At the r2SCAN meta-GGA level, a B6 Ho1(110) slab (Pm-3m) (terminated by half a plane of HoB2, with 2 B beneath) shows a tensile surface stress averaged over directions of 1.9 N/m.
According to r2SCAN with HSE06 band edges, N incorporated on the O sublattice in Bi1 O7 Y3 (P-1) (site 2i at 0.3 0.07 0.51) has a transition level above valence band (+3/+1) of 1.19 eV and a transition level below conduction band (+3/+1) of 1.86 eV.
According to r2SCAN meta-GGA, Si on Ga's site next to a vacancy of Ga in wurtzite GaN (P63mc) has a binding energy (positive if they attract) (Si_Ga(+1) + v_Ga(0) → Si_Ga–v_Ga(+1)) of 0.31 eV, a binding energy (positive if they attract) (Si_Ga(+1) + v_Ga(-1) → Si_Ga–v_Ga(0)) of 0.91 eV, a binding energy (positive if they attract) (Si_Ga(+1) + v_Ga(-2) → Si_Ga–v_Ga(-1)) of 1.27 eV and a binding energy (positive if they attract) (Si_Ga(+1) + v_Ga(-3) → Si_Ga–v_Ga(-2)) of 1.62 eV.
At the HSE06 hybrid DFT level, La on Hf's site next to W on Hf's site in monoclinic HfO2 (P21/c) (remark: some electrons of La_Hf–W_Hf(-4) may be the host's own; some electrons of W_Hf(-3) may be the host's own) shows a binding energy (positive if they attract) (La_Hf(-1) + W_Hf(-3) → La_Hf–W_Hf(-4)) of 0.02 eV.
According to PBE0, O incorporated on the N sublattice neighboring B incorporated on the Si sublattice in β-Si3N4 has a binding energy (positive if they attract) (B_Si(-1) + O_N(+1) → B_Si–O_N(0)) of 1.92 eV.
At the r2SCAN meta-GGA level, a Pb3 S1 Zr5(0001) slab (P63/mcm) (Zr3Pb3-terminated, with Zr2S beneath) shows a work function of 3.80 eV.
At the r2SCAN with HSE06 band edges level, a H interstitial in langasite-type Ca3Al3NbSi2O14 (in the growth that favours it most) shows a formation energy with Fermi level at valence band top (charge +1) of -2.43 eV, a formation energy with Fermi level at valence band top (charge 0) of 1.79 eV and a formation energy with Fermi level at valence band top (charge -1) of 6.78 eV.
According to HSE06 hybrid DFT, O incorporated on the C sublattice neighboring Mg incorporated on the Si sublattice in 4H-SiC (P63mc) has a transition level above valence band (+1/0) of 0.31 eV, a transition level below conduction band (+1/0) of 2.83 eV, a transition level above valence band (0/-1) of 3.04 eV and a transition level below conduction band (0/-1) of 0.10 eV.